{"formula": "LaCr₂Si₂", "sg": "I4/mmm, No. 139", "xc": "GGA-PBEsol", "remark": "not the ground state", "volume [Å³ per atom]": 17}
{"formula": "Ni₂CoTaO₆", "sg": "R3, No. 146", "xc": "OFR2", "net magnetic moment [μB per atom]": 0.4}